| Formula | Symmetry | Method | Magnetic moment [μB per atom] |
|---|---|---|---|
| Y3TiO6 | Cmmm | r2SCAN+U | 0.00 |